First-principles data

crystal; case; method; remark; ionic polarization from formal charges [μC/cm²]
rutile TiO2 with 1 Al for Ti and 1 Ta for Ti in 8 formula units; lowest arrangement found, (110) film at -2% biaxial strain, space group Cm, the ideal rutile cell's axes a ≤ b; r²SCAN+rVV10; "not checked against measurements; for one orientation of the dopants; the cell is polar, so this may be a frozen ferroelectric's response; undoped rutile TiO2 comes out much too soft; includes local shifts around the defects"; 4.6
perovskite-type SrTiO3 with 1 Ti atom and 2 O atoms removed from a cell of 4 formula units; minimum-energy configuration among those sampled, fully optimized, P1 symmetry, a ≤ b ≤ c in pseudocubic notation; GGA-PBEsol; "not checked against measurements; functionals disagree on whether it's polar; the cell is polar, so this may be a frozen ferroelectric's response; omits the quantum motion that keeps real SrTiO3 non-polar; includes local shifts around the defects"; 16.8
perovskite-type SrTiO3/SrSnO3 superlattice with (001) interfaces; period of 1 + 1 cation layers, stress-free P1 structure, a ≤ b in pseudocubic notation; LDA; "not checked against measurements; functionals disagree on how polar it is; the cell is polar, so this may be a frozen ferroelectric's response; its symmetry isn't settled; omits the quantum motion that keeps real SrTiO3 non-polar"; 2.5
calcium- and tantalum-doped TiO2 anatase (1 Ca and 2 Ta in place of titanium in 8 formula units); lowest-energy config. found, stress σ = 0, s.g. P1, ideal anatase axes a ≤ b; r²SCAN+rVV10; "not checked against measurements; the cell is polar, so this may be a frozen ferroelectric's response; includes local shifts around the defects"; 9.8
perovskite polymorph of SrTiO3; I4cm film in (001) orientation, in-plane lattice locked to CaRuO3, pseudocubic axes labeled so that a ≤ b; LDA; "not checked against measurements; the cell is polar, so this may be a frozen ferroelectric's response; omits the quantum motion that keeps real SrTiO3 non-polar"; 12.1
8-formula-unit anatase TiO2 cell containing 1 substitutional La_Ti and 1 interstitial H_i; lowest-energy config. found, stress σ = 0, s.g. P1, ideal anatase axes a ≤ b; LDA; "not checked against measurements; the cell is polar, so this may be a frozen ferroelectric's response; includes local shifts around the defects"; 7.5
perovskite polymorph of CaTiO3; (111) film clamped to the lattice of SrRuO3, space group Pc, pseudocubic axes a ≤ b ≤ c; r²SCAN+rVV10; "not checked against measurements; the cell is polar, so this may be a frozen ferroelectric's response"; 16.7
rutile polymorph of TiO2; (110) film strained 25% of the way to the lattice of SnO2, space group Ima2, the ideal rutile cell's axes a ≤ b; GGA-PBEsol; "not checked against measurements; functionals disagree on whether it's polar; the cell is polar, so this may be a frozen ferroelectric's response; undoped rutile TiO2 comes out much too soft"; 21.9